Calculations on Gd on ZnSe(001) with DFT (r2SCAN) yield an areal energy density of the interface of -3.16 J m-2.

Calculations on Al(100) [Fm3̄m]/SrHfO₃(010) [Pnma] with r²SCAN+rVV10 yield a shortest nearest-neighbor distance across the interface of 1.87 angstrom and an interface dipole Δ of 1.87 eV.

With r²SCAN+rVV10, we obtain for PtSe₂(0001) [P3̄m1]/Na₂Te(111) [Fm3̄m] (remark: this method failed a lab check: work of separation) a W_sep of 0.294 J m-2.

Calculations on HfB₂(0001) [P6/mmm]/AlN(0001)A [P6₃mc] with r²SCAN+rVV10 yield a shortest nearest-neighbor distance across the interface of 2.06 angstrom and an interface dipole Δ of -0.408 eV.

Calculations on HfS2 on MoTe2 with r²SCAN+rVV10 with HSE06 band edges (remark: this method failed a lab check: barrier for holes) yield a valence band offset Ev(MoTe₂) − Ev(HfS₂) of 1.68 eV.

With r²SCAN+rVV10, we obtain for Al(111) [Fm3̄m]/ZnF₂(110) [P4₂/mnm], coincidence cell 4 (remark: this method failed a lab check: work of separation) a W_sep of 0.647 J m-2.

Calculations on LaS(100) [Fm3̄m]/CoPt(001) [P4/mmm] with r²SCAN+rVV10 yield a W_sep of 2.63 J m-2, a shortest nearest-neighbor distance across the interface of 2.81 angstrom and a work function difference (LaS minus CoPt) of -3.27 eV.

With r²SCAN+rVV10, we obtain for P-3m1 MgO2H2(0001) on 6H SiC(0001)B a W_sep of 1.18 J m-2, a shortest nearest-neighbor distance across the interface of 1.76 angstrom and an interface dipole Δ of -4.48 eV.

With HSE06 with spin–orbit coupling, we obtain for Ge/Si on Si0.78125Ge0.21875(110) a conduction band offset Ec(Si) − Ec(Ge) of -0.323 eV, a valence band offset Ev(Ge) − Ev(Si) of 0.974 eV, a calculated energy gap of Ge of 0.410 eV and a calculated energy gap of Si of 1.06 eV. In the lab, the interface of Si with Ge shows a conduction band offset of 0.15 eV (in size, n-N heterojunction, current-voltage) and a valence band offset of 0.4 eV (Ge's edge is the higher, (111) face, approximate; Ge vacuum-deposited on cleaved Si(111) 2x1, photoemission yield spectroscopy).

With r²SCAN+rVV10 with HSE06 band edges, we obtain for a film of NaCl(110) [Fm3̄m] on MgSc₂S₄(110) [Fd3̄m], coincidence cell 2 a valence band offset Ev(NaCl) − Ev(MgSc₂S₄) of -1.44 eV and a conduction band offset Ec(NaCl) − Ec(MgSc₂S₄) of 2.64 eV.

With r²SCAN+rVV10, we obtain for NiSb(101̄0) [P6₃/mmc]/HfN(100) [Fm3̄m] a W_sep of 1.60 J m-2, a shortest nearest-neighbor distance across the interface of 2.86 angstrom and a work function difference (NiSb minus HfN) of 2.55 eV.

With DFT (r2SCAN), we obtain for 4H-zinc sulphide (partner: Ag(001)) a r²SCAN adhesion energy per unit area on silver (001) of 0.39 J m-2, a r2SCAN wetting ratio with Ag(001) of 0.20 and a r2SCAN interface energy with Ag(001) of 1.13 J m-2.